DFT results

Ta3Ge2 [P4/mbm], (100) surface plane, 10.2 Å slab by r²SCAN -> E_vac − EF 4.45 eV
FePt3Ni2 [Cmmm], neutral antisite Ni on the Fe sublattice (Ni(Fe)), 36-atom simulation cell by r2SCAN+rVV10 -> electronic density of states near the Fermi level (within about 0.4 eV) 0.788 states/eV per atom, near-EF spin polarization -57.18 %, cell spin magnetic moment 35.63 Bohr magnetons, highest spin moment of any atom 3.441 Bohr magnetons